When a surface O atom (bonded to H and Hf, and to Al of the adsorbate; level with the adsorbate-free surface's top heavy atom) beside intact adsorbed Al(NMe2)3 on amorphous HfO2 with a surface OH density of 6.7 nm⁻² (surface coverage 0.84 nm⁻²) is calculated with HSE06 ΔSCF on r2SCAN+rVV10 geometries (remark: its lab check passed, but had no case like this; one small patch, and a learned potential made the glass; at best metastable, as a reacted form is lower), the O 1s core-level binding energy (CLBE, from the surface's pre-adsorption vacuum level, aligned to one measured peak) is 537.44 eV and the ΔE_B(O 1s) relative to the substrate line is 3.09 eV.

When a surface O atom (bonded to Si; accepting an H bond from N, accepting an H bond from O; level with the adsorbate-free surface's top heavy atom) beside reacted HNEt2 (turned into C4H12N (with H from the slab, with no bond to the surface)) on α-quartz SiO2(0001) surface at a geminal hydroxyl coverage of 9.7 nm⁻² (surface coverage 0.70 nm⁻²) is calculated with HSE06 ΔSCF on r2SCAN+rVV10 geometries (remark: its lab check passed, but had no case like this; other products may be lower), the O 1s core-level binding energy (CLBE, from the surface's pre-adsorption vacuum level, aligned to one measured peak) is 536.03 eV and the ΔE_B(O 1s) relative to the substrate line is -1.95 eV.

We ran r2SCAN ΔSCF on r2SCAN+rVV10 geometries on an O atom (in CH3AlClO3; bonded to H and O; accepting an H bond from O, donating an H bond to Cl) of the adsorbed product of the step O-AlMeCl* + O3 → O-AlCl(CH2-OOOH)* (earlier: AlMe2Cl monomer binds at O-H and loses Me as CH4) on hydroxyl-covered (0001) face of alpha-Al2O3 bearing 15.3 bridged OH groups per square nanometre (surface coverage 0.73 nm⁻²) (remark: its lab check passed, but had no case like this; the product may have lower forms; less sure, as electrons probably drifted into a level that the hole pulls down) and found that its O 1s core-level binding energy (CLBE, from the surface's pre-adsorption vacuum level, aligned to one measured peak) is 537.18 eV, its ΔE_B(O 1s) relative to the substrate line is 2.94 eV and its ΔBE_final(O 1s) vs. substrate peak is 0.14 eV.

When a surface O atom (bonded to 2 H and Zn; donating 3 H bonds to O; 0.5 Å above the adsorbate-free surface's top heavy atom) beside reacted H2O2 (split into HO2 (on Zn) and H (on O)) on hydroxylated (0001) slab of wurtzite ZnO (bridging OH: 5.6 nm⁻²) (surface coverage 0.92 nm⁻²) is calculated with HSE06 ΔSCF on r2SCAN+rVV10 geometries (remark: the slab has an unscreened polarization field; the slab's own field lowers the top's lines by roughly 0.2 eV against the substrate's; other products may be lower), the O 1s core-level binding energy (CLBE, from the surface's pre-adsorption vacuum level, aligned to one measured peak) is 535.93 eV and the ΔE_B(O 1s) relative to the substrate line is 2.82 eV.